DFT results

Al2CS (I-42d, tetragonal); r²SCAN; r2SCAN high-frequency relative permittivity: 6.02
vanadium ruthenium boride V2RuB2 (P4/mbm, tetragonal), (100) surface; r²SCAN; electron work function: 4.33 eV
defect chalcopyrite cadmium gallium selenide (I-4, tetragonal); the RPA on a reaction (on r2SCAN's orbitals); reaction energy ΔE_r for liberating Se(s) at the RPA level: 1.08 eV per Se atom
ordered Hg0.2Cd0.8S (R3m, rhombohedral); HSE06+D3; calculated min. direct gap: 1.58 eV; mass density: 5.48 g/cc; energy relative to competing phases: 4 meV per atom; vs experiment: Hg0.2Cd0.8S (phase not stated): density 5.492 g/cm³ (orthorhombic, X-ray density from lattice parameters)